r²SCAN run on PtNi6Au intermetallic (space group No. 123) finished: density of states within about 0.2 eV of the Fermi energy = 1.289 states/eV per atom, degree of spin polarisation around E_F = -76.08 %, maximum site-projected spin moment = 0.799 μB